Calculated properties

- rock-salt thulium bismuthide, electrons as charge carriers: r2SCAN + SOC (remark: The undoped crystal's own electrons and holes change the coefficient by 10 μV/K or more up to 10²¹ per cm³ at 300 K, up to 10²¹ at 600 K and up to 10²¹ at 900 K, and the second set's often at heavier doping and lower temperature too. Those values hang on the overlap, and on giving electrons and holes the same relaxation time. r2SCAN can close a real gap. In the DFT code and without spin-orbit coupling, HSE06 gives these bands no gap) Seebeck coefficient at 900 K and a carrier concentration of 1e+18 cm⁻³ -18 μV K⁻¹, Seebeck coefficient at 900 K and a carrier concentration of 1e+19 cm⁻³ -18 μV K⁻¹, Seebeck coefficient at 900 K and a carrier concentration of 1e+20 cm⁻³ -19 μV K⁻¹, Seebeck coefficient at 900 K and a carrier concentration of 1e+21 cm⁻³ -24 μV K⁻¹
- scheelite lutetium niobate, mobile holes (h⁺): r2SCAN + SOC Seebeck coefficient at 900 K and a carrier concentration of 1e+18 cm⁻³ 869 μV K⁻¹, Seebeck coefficient at 900 K and a carrier concentration of 1e+19 cm⁻³ 671 μV K⁻¹, Seebeck coefficient at 900 K and a carrier concentration of 1e+20 cm⁻³ 473 μV K⁻¹, Seebeck coefficient at 900 K and a carrier concentration of 1e+21 cm⁻³ 276 μV K⁻¹
- orthorhombic Rh₂Se₃ [Pbcn], mobile holes (h⁺): r2SCAN + SOC (remark: The undoped crystal's own electrons and holes change the coefficient by 10 μV/K or more up to 10²⁰ per cm³ at 300 K, up to 10²⁰ at 600 K and up to 10²¹ at 900 K, and the second set's often at heavier doping and lower temperature too. Those values, of which some even have their sign reversed, hang on the overlap, and on giving electrons and holes the same relaxation time. r2SCAN can close a real gap. HSE06 gives these bands a gap of 0.20 eV) Seebeck coefficient at 900 K and a carrier concentration of 1e+18 cm⁻³ -4 μV K⁻¹, Seebeck coefficient at 900 K and a carrier concentration of 1e+19 cm⁻³ -2 μV K⁻¹, Seebeck coefficient at 900 K and a carrier concentration of 1e+20 cm⁻³ 16 μV K⁻¹, Seebeck coefficient at 900 K and a carrier concentration of 1e+21 cm⁻³ 101 μV K⁻¹
- CsGa7 [R-3m], electrons: HSE06 + SOC Seebeck coefficient at 900 K and a carrier concentration of 1e+18 cm⁻³ -48 μV K⁻¹, Seebeck coefficient at 900 K and a carrier concentration of 1e+19 cm⁻³ -48 μV K⁻¹, Seebeck coefficient at 900 K and a carrier concentration of 1e+20 cm⁻³ -48 μV K⁻¹, Seebeck coefficient at 900 K and a carrier concentration of 1e+21 cm⁻³ -36 μV K⁻¹
- Zn2BeO3 [Imm2], holes: HSE06 + SOC Seebeck coefficient at 900 K and a carrier concentration of 1e+18 cm⁻³ 755 μV K⁻¹, Seebeck coefficient at 900 K and a carrier concentration of 1e+19 cm⁻³ 557 μV K⁻¹, Seebeck coefficient at 900 K and a carrier concentration of 1e+20 cm⁻³ 361 μV K⁻¹, Seebeck coefficient at 900 K and a carrier concentration of 1e+21 cm⁻³ 183 μV K⁻¹
- trigonal Ba₃HfSn₂O₉ [P3̄m1], electrons as charge carriers: HSE06 + SOC Seebeck coefficient at 900 K and a carrier concentration of 1e+18 cm⁻³ -489 μV K⁻¹, Seebeck coefficient at 900 K and a carrier concentration of 1e+19 cm⁻³ -293 μV K⁻¹, Seebeck coefficient at 900 K and a carrier concentration of 1e+20 cm⁻³ -122 μV K⁻¹
- hexagonal CaZnSn [P6₃/mmc], electrons as charge carriers: HSE06 + SOC Seebeck coefficient at 900 K and a carrier concentration of 1e+18 cm⁻³ -63 μV K⁻¹, Seebeck coefficient at 900 K and a carrier concentration of 1e+19 cm⁻³ -65 μV K⁻¹, Seebeck coefficient at 900 K and a carrier concentration of 1e+20 cm⁻³ -79 μV K⁻¹, Seebeck coefficient at 900 K and a carrier concentration of 1e+21 cm⁻³ -103 μV K⁻¹
- PrAgSn [P63mc], electrons: r2SCAN + SOC (remark: The undoped crystal's own electrons and holes change the coefficient by 10 μV/K or more up to 10²¹ per cm³ at 300 K, up to 10²¹ at 600 K and up to 10²¹ at 900 K, and the second set's often at heavier doping and lower temperature too. Those values hang on the overlap, and on giving electrons and holes the same relaxation time. r2SCAN can close a real gap. In the DFT code and without spin-orbit coupling, HSE06 gives these bands no gap) Seebeck coefficient at 900 K and a carrier concentration of 1e+18 cm⁻³ -31 μV K⁻¹, Seebeck coefficient at 900 K and a carrier concentration of 1e+19 cm⁻³ -32 μV K⁻¹, Seebeck coefficient at 900 K and a carrier concentration of 1e+20 cm⁻³ -36 μV K⁻¹, Seebeck coefficient at 900 K and a carrier concentration of 1e+21 cm⁻³ -50 μV K⁻¹
- rutile platinum dioxide [P4₂/mnm], mobile holes (h⁺): r2SCAN + SOC (remark: The undoped crystal's own electrons and holes change the coefficient by 10 μV/K or more up to 10²¹ per cm³ at 300 K, up to 10²¹ at 600 K and up to 10²¹ at 900 K, and the second set's often at heavier doping and lower temperature too. Those values, of which some even have their sign reversed, hang on the overlap, and on giving electrons and holes the same relaxation time. r2SCAN can close a real gap. HSE06 gives these bands a gap of 0.74 eV) Seebeck coefficient at 900 K and a carrier concentration of 1e+18 cm⁻³ -56 μV K⁻¹, Seebeck coefficient at 900 K and a carrier concentration of 1e+19 cm⁻³ -56 μV K⁻¹, Seebeck coefficient at 900 K and a carrier concentration of 1e+20 cm⁻³ -53 μV K⁻¹, Seebeck coefficient at 900 K and a carrier concentration of 1e+21 cm⁻³ -24 μV K⁻¹
- PtS2 [R-3m], holes: HSE06 + SOC Seebeck coefficient at 900 K and a carrier concentration of 1e+18 cm⁻³ 739 μV K⁻¹, Seebeck coefficient at 900 K and a carrier concentration of 1e+19 cm⁻³ 546 μV K⁻¹, Seebeck coefficient at 900 K and a carrier concentration of 1e+20 cm⁻³ 348 μV K⁻¹, Seebeck coefficient at 900 K and a carrier concentration of 1e+21 cm⁻³ 149 μV K⁻¹
- monoclinic Cu₂HgIn₂S₅ [Cm], electrons as charge carriers: r2SCAN + SOC (remark: The undoped crystal's own electrons and holes change the coefficient by 10 μV/K or more up to 10¹⁸ per cm³ at 300 K, up to 10¹⁹ at 600 K and up to 10¹⁹ at 900 K, and the second set's often at heavier doping and lower temperature too. Those values hang on the gap, and on giving electrons and holes the same relaxation time. r2SCAN usually makes a gap too narrow. HSE06 gives these bands a gap of 0.75 eV) Seebeck coefficient at 900 K and a carrier concentration of 1e+18 cm⁻³ -64 μV K⁻¹, Seebeck coefficient at 900 K and a carrier concentration of 1e+19 cm⁻³ -77 μV K⁻¹, Seebeck coefficient at 900 K and a carrier concentration of 1e+20 cm⁻³ -74 μV K⁻¹
- monoclinic HfGe₂O₆ [C2/c], mobile holes (h⁺): HSE06 + SOC Seebeck coefficient at 900 K and a carrier concentration of 1e+18 cm⁻³ 835 μV K⁻¹, Seebeck coefficient at 900 K and a carrier concentration of 1e+19 cm⁻³ 636 μV K⁻¹, Seebeck coefficient at 900 K and a carrier concentration of 1e+20 cm⁻³ 438 μV K⁻¹, Seebeck coefficient at 900 K and a carrier concentration of 1e+21 cm⁻³ 243 μV K⁻¹
- half-Heusler YPdSb, mobile holes (h⁺): r2SCAN + SOC (remark: The undoped crystal's own electrons and holes change the coefficient by 10 μV/K or more up to 10¹⁸ per cm³ at 300 K, up to 10¹⁹ at 600 K and up to 10²⁰ at 900 K, and the second set's often at heavier doping and lower temperature too. Those values hang on the gap, and on giving electrons and holes the same relaxation time. HSE06 gives these bands a gap of 0.34 eV) Seebeck coefficient at 900 K and a carrier concentration of 1e+18 cm⁻³ 23 μV K⁻¹, Seebeck coefficient at 900 K and a carrier concentration of 1e+19 cm⁻³ 55 μV K⁻¹, Seebeck coefficient at 900 K and a carrier concentration of 1e+20 cm⁻³ 146 μV K⁻¹
- trigonal YCuZnAs₂ [P3m1], mobile holes (h⁺): HSE06 + SOC Seebeck coefficient at 900 K and a carrier concentration of 1e+18 cm⁻³ 58 μV K⁻¹, Seebeck coefficient at 900 K and a carrier concentration of 1e+19 cm⁻³ 211 μV K⁻¹, Seebeck coefficient at 900 K and a carrier concentration of 1e+20 cm⁻³ 178 μV K⁻¹
- BaGe2S5 [Fd-3m], holes: r2SCAN + SOC Seebeck coefficient at 900 K and a carrier concentration of 1e+18 cm⁻³ 749 μV K⁻¹, Seebeck coefficient at 900 K and a carrier concentration of 1e+19 cm⁻³ 551 μV K⁻¹, Seebeck coefficient at 900 K and a carrier concentration of 1e+20 cm⁻³ 353 μV K⁻¹, Seebeck coefficient at 900 K and a carrier concentration of 1e+21 cm⁻³ 163 μV K⁻¹
- orthorhombic TaNiP [Pnma], mobile holes (h⁺): r2SCAN + SOC (remark: The undoped crystal's own electrons and holes change the coefficient by 10 μV/K or more up to 10²¹ per cm³ at 300 K, up to 10²¹ at 600 K and up to 10²¹ at 900 K, and the second set's often at heavier doping and lower temperature too. Those values hang on the overlap, and on giving electrons and holes the same relaxation time. r2SCAN can close a real gap. HSE06 gives these bands no gap) Seebeck coefficient at 900 K and a carrier concentration of 1e+18 cm⁻³ 5 μV K⁻¹, Seebeck coefficient at 900 K and a carrier concentration of 1e+19 cm⁻³ 5 μV K⁻¹, Seebeck coefficient at 900 K and a carrier concentration of 1e+20 cm⁻³ 9 μV K⁻¹, Seebeck coefficient at 900 K and a carrier concentration of 1e+21 cm⁻³ 41 μV K⁻¹